{"formula": "TiAu2", "sg": "I4/mmm", "case": "Zr substituting for Ti, 1 in 9", "xc": "PBEsol", "a-axis lattice constant [Å]": 3.429, "c [Å]": 8.488, "average bond length at the dopant site (10 nearest neighbors) [Å]": 2.831, "ΔV/V (per-atom volumes) [%]": 1.351}
{"formula": "V2CoNiSi2", "sg": "P-4m2", "xc": "PBE", "a-axis lattice constant [Å]": 3.850, "c [Å]": 5.451}
{"formula": "Mg3ZnO4", "sg": "Pmm2", "case": "substitutional Al impurity at the Zn site (Al_Zn), biaxially strained by +0.75% in (010) (hexagonal {0001}), doped at 1 in 4", "xc": "PBEsol", "a-axis lattice constant [Å]": 3.518, "b lattice parameter [Å]": 4.209, "c [Å]": 6.070, "average bond length at the dopant site (5 nearest neighbors) [Å]": 1.892, "ΔV/V (per-atom volumes) [%]": 0.026}
{"formula": "Pt2SSe3", "sg": "P3m1", "case": "Sb substituting for Se (site 3 of 3), 3.7% Sb", "xc": "PBE+D3(BJ)", "a-axis lattice constant [Å]": 3.733, "c [Å]": 9.553, "average bond length at the dopant site (3 nearest neighbors) [Å]": 2.630, "ΔV/V (per-atom volumes) [%]": 0.541}
{"formula": "In3Ga2Al3P8", "sg": "Cm", "xc": "PBEsol", "a-axis lattice constant [Å]": 25.99, "b lattice parameter [Å]": 3.967, "c [Å]": 6.879, "density [g/cc]": 3.821, "nearest-neighbor distance averaged over all atoms [Å]": 2.389, "∠(a, c) of the conventional cell [°]": 95.02}
{"formula": "BaPCl", "sg": "Cc", "case": "S substituting for Cl, under -3% of biaxial strain in the (001) plane (on the ordered crystal's own axes), 25% S", "xc": "PBEsol", "a-axis lattice constant [Å]": 8.905, "b lattice parameter [Å]": 4.596, "avg. dopant–NN distance [Å]": 2.103, "ΔV/V (per-atom volumes) [%]": 0.420}
{"formula": "AgAl5", "sg": "C2/m", "case": "substitutional Zn impurity at the Ag site (Zn_Ag), site fraction 1/6", "xc": "r2SCAN", "a-axis lattice constant [Å]": 14.71, "b lattice parameter [Å]": 2.883, "c [Å]": 4.806, "average bond length at the dopant site (12 nearest neighbors) [Å]": 2.825, "ΔV/V (per-atom volumes) [%]": -0.489}
{"formula": "Ge5SiN8", "sg": "I-4", "case": "substitutional Al impurity at the Ge site (Al_Ge) (site 1 of 2), site fraction 1/10", "xc": "PBEsol", "a-axis lattice constant [Å]": 6.780, "c [Å]": 6.710, "average bond length at the dopant site (4 nearest neighbors) [Å]": 1.865, "ΔV/V (per-atom volumes) [%]": 0.287}
{"formula": "ZrN", "sg": "Cmcm", "case": "C substituting for N, under -1.5% of biaxial strain in the (11-20) plane, 6.25% C", "xc": "PBEsol", "a-axis lattice constant [Å]": 3.202, "b lattice parameter [Å]": 5.400, "c [Å]": 5.360, "average bond length at the dopant site (6 nearest neighbors) [Å]": 2.263, "ΔV/V (per-atom volumes) [%]": 0.285}
{"formula": "BaBe3O4", "sg": "P-62c", "case": "Cl substituting for O (5-fold site), 1 in 32", "xc": "PBE", "a-axis lattice constant [Å]": 4.693, "c [Å]": 9.477, "average bond length at the dopant site (2 nearest neighbors) [Å]": 2.088, "ΔV/V (per-atom volumes) [%]": 2.657}
{"formula": "HfZrSi2O8", "sg": "I-4m2", "case": "In substituting for Si (site 2 of 2), 1 in 8", "xc": "PBE", "a-axis lattice constant [Å]": 6.674, "c [Å]": 6.158, "average bond length at the dopant site (4 nearest neighbors) [Å]": 1.991, "ΔV/V (per-atom volumes) [%]": 3.106}
{"formula": "Ca2Pb3Sn3", "sg": "P-4m2", "case": "substitutional Y impurity at the Ca site (Y_Ca) (next to 4 Pb and 8 Sn), 25% Y doping", "xc": "PBEsol", "a-axis lattice constant [Å]": 4.776, "c [Å]": 9.502, "average bond length at the dopant site (12 nearest neighbors) [Å]": 3.351, "ΔV/V (per-atom volumes) [%]": -0.954}
{"formula": "CaLa2S4", "sg": "I-42d", "xc": "r2SCAN", "a-axis lattice constant [Å]": 8.685, "c [Å]": 8.750}
{"formula": "rutile RhO2", "xc": "r2SCAN", "a-axis lattice constant [Å]": 4.488, "c [Å]": 3.092, "experiment": "a = 4.486, c = 3.088 Å (rutile)"}
{"formula": "Li5Al4", "sg": "P-3m1", "xc": "PBEsol", "a-axis lattice constant [Å]": 4.427, "c [Å]": 8.353}
{"formula": "Ga4Al4As3Sb5", "sg": "P1", "case": "substitutional Zn impurity at the Ga site (Zn_Ga) (site 1 of 4), site fraction 1/8", "xc": "PBE", "a-axis lattice constant [Å]": 4.217, "b lattice parameter [Å]": 7.407, "c [Å]": 14.68, "average bond length at the dopant site (4 nearest neighbors) [Å]": 2.593, "ΔV/V (per-atom volumes) [%]": -0.630}
{"formula": "OsFeSb3As", "sg": "Pm", "case": "substitutional P impurity at the Sb site (P_Sb) (next to 2 Fe, 1 Os and 3 Sb), 16.7% P doping", "xc": "PBEsol", "a-axis lattice constant [Å]": 5.632, "b lattice parameter [Å]": 3.071, "c [Å]": 6.340, "average bond length at the dopant site (6 nearest neighbors) [Å]": 2.635, "ΔV/V (per-atom volumes) [%]": -4.768}
{"formula": "NbTaSi2", "sg": "Pmm2", "xc": "PBEsol", "a-axis lattice constant [Å]": 3.231, "b lattice parameter [Å]": 3.986, "c [Å]": 4.855}
{"formula": "Lu2O3", "sg": "P-3m1", "xc": "PBEsol", "a-axis lattice constant [Å]": 3.528, "c [Å]": 5.645, "density [g/cc]": 10.86, "nearest-neighbor distance averaged over all atoms [Å]": 2.192, "closest atom–atom distance [Å]": 2.121, "experiment": "Lu2O3 (Ia-3): density 9.41 g/cm³"}
{"formula": "AlPO4", "sg": "I-4", "case": "substitutional Si impurity at the Al site (Si_Al), site fraction 1/5", "xc": "PBEsol", "a-axis lattice constant [Å]": 5.010, "c [Å]": 7.389, "average bond length at the dopant site (4 nearest neighbors) [Å]": 1.637, "ΔV/V (per-atom volumes) [%]": -1.299}
{"formula": "hcp Li", "xc": "PBEsol", "a-axis lattice constant [Å]": 3.073, "c [Å]": 4.991, "experiment": "a = 3.111 Å (β (A3, hcp), below 78 K)"}
{"formula": "ZrTi4N5", "sg": "C2/m", "xc": "PBEsol", "a-axis lattice constant [Å]": 10.05, "b lattice parameter [Å]": 3.025, "c [Å]": 7.427, "density [g/cc]": 5.957, "nearest-neighbor distance averaged over all atoms [Å]": 2.085, "∠(a, c) of the conventional cell [°]": 119.4}
{"formula": "C15 TaCo2", "sg": "Fd-3m", "case": "Zr substituting for Ta, 1 in 8", "xc": "PBE", "a-axis lattice constant [Å]": 6.744, "average bond length at the dopant site (16 nearest neighbors) [Å]": 2.860, "ΔV/V (per-atom volumes) [%]": 1.055}
{"formula": "Na2LiGaAs2", "sg": "Cmce", "case": "Ge substituting for As (site 1 of 2), 1 in 8", "xc": "PBE", "a-axis lattice constant [Å]": 12.16, "b lattice parameter [Å]": 14.31, "c [Å]": 5.913, "average bond length at the dopant site (4 nearest neighbors) [Å]": 2.659, "ΔV/V (per-atom volumes) [%]": 0.545}